First-principles data

r2SCAN predicts that MoO3 (molybdenum oxide) (P-1, No. 2) has a density ρ of 4.47 g/cc, an energy relative to competing phases of -33 meV atom⁻¹ and an E_coh per atom of 5.61 eV/atom. As measured, MoO3 (Pnma) has a density of 4.7 g/cm³ (given as relative density). As measured, MoO3 (orthorhombic, Pnma) has a cohesive energy of 2136 kJ/mol (atomization energy at 0 K).
r²SCAN+rVV10 predicts that CsMg2BiSe (cesium magnesium bismuth selenide) (Cmcm, No. 63) has a density ρ of 4.70 g/cc, an energy relative to competing phases of -9 meV atom⁻¹ and an E_coh per atom of 2.92 eV/atom.
r2SCAN predicts that CdGaF5 (C2/c) has a density ρ of 4.82 g/cc, an energy relative to competing phases of 18 meV atom⁻¹ and an E_coh per atom of 3.90 eV/atom.
r²SCAN+U predicts that MgVSiO4 (Pnma) has a density ρ of 3.73 g/cc and an energy relative to competing phases of 2 meV atom⁻¹.
r2SCAN gives CrP (chromium phosphide) (P-6m2, No. 187) a density ρ of 5.70 g/cc, an energy relative to competing phases of 180 meV atom⁻¹, an E_coh per atom of 3.83 eV/atom and a N(EF) of 0.47 per eV per atom. In experiments on CrP (Pnma), the density is 5.49 g/cm³ (X-ray).
rev-vdW-DF2 gives LaSbTe3 (Pnma, No. 62) a density ρ of 6.69 g/cc and an energy relative to competing phases of 75 meV atom⁻¹.
r2SCAN predicts that Re2BeB2 (rhenium beryllium boride) (P4/mbm, No. 127) has a density ρ of 14.03 g/cc, an E_coh per atom of 6.63 eV/atom and a N(EF) of 0.14 per eV per atom.
r²SCAN+U predicts that Cu4Co3AlO8 (copper cobalt aluminum oxide) (P2/m, No. 10) has a density ρ of 6.17 g/cc and an energy relative to competing phases of -4 meV atom⁻¹.
r2SCAN gives TaVB2 (tantalum vanadium boride) (Amm2, No. 38) a density ρ of 10.35 g/cc, an energy relative to competing phases of 30 meV atom⁻¹, an E_coh per atom of 7.12 eV/atom and a N(EF) of 0.25 per eV per atom.
r2SCAN gives Cu2Re3O9 (P6/mmm) a density ρ of 7.32 g/cc, an energy relative to competing phases of 335 meV atom⁻¹, an E_coh per atom of 5.18 eV/atom and a N(EF) of 0.31 per eV per atom.
r2SCAN gives Li5Ti8O16 (P-42m) a density ρ of 4.08 g/cc, an E_coh per atom of 6.13 eV/atom and a N(EF) of 0.34 per eV per atom.
r²SCAN+D4 predicts that SiSe (Cmc21) has a density ρ of 3.61 g/cc and an energy relative to competing phases of 48 meV atom⁻¹.